crystal; theory; remark; average cation coordination number; avg. bond length [Å]; per-atom formation energy [eV/atom]
Nb0.93Si0.07O2.46 glass; r2SCAN+rVV10; a learned potential made the glass; 5.38; 1.928; -2.84
Nb0.37W0.36La0.2Si0.07O2.45 glass; r2SCAN+rVV10; a learned potential made the glass; 5.63; 2.057; -2.77
Nb0.83Ta0.17Ox glass; r2SCAN+rVV10; a learned potential made the glass; 5.45; 1.947; -2.87